First-principles data

CaInVF₆ [#149] / r2SCAN+U / V atomic magnetic moment μ(V) 1.55 μ_B
CoMnPtO6 [P-31c] / r2SCAN+U / Mn atomic magnetic moment μ(Mn) 2.70 μ_B / Pt atomic magnetic moment μ(Pt) -0.19 μ_B / O atomic magnetic moment μ(O) -0.13 μ_B
Ba5Sr5In2 [C2/m] / DFT (r2SCAN) / In atomic magnetic moment μ(In) -0.08 μ_B
CsRbNbI₆ [#5] / r2SCAN+rVV10 / Nb atomic magnetic moment μ(Nb) 0.79 μ_B
CaMnNiAs₂ [#119] / DFT (r2SCAN) / Mn atomic magnetic moment μ(Mn) 3.53 μ_B / Ni atomic magnetic moment μ(Ni) -0.03 μ_B / As atomic magnetic moment μ(As) -0.08 μ_B
Y12Ni6In [Im-3] / DFT (r2SCAN) / Y atomic magnetic moment μ(Y) 0.03 μ_B / Ni atomic magnetic moment μ(Ni) 0.09 μ_B
SrPa₂PuO₈ [#119] / DFT (r2SCAN) / Pu atomic magnetic moment μ(Pu) 3.63 μ_B
MnCoGa [#107] / DFT (r2SCAN) / Mn atomic magnetic moment μ(Mn) 3.54 μ_B / Co atomic magnetic moment μ(Co) 1.58 μ_B / Ga atomic magnetic moment μ(Ga) -0.07 μ_B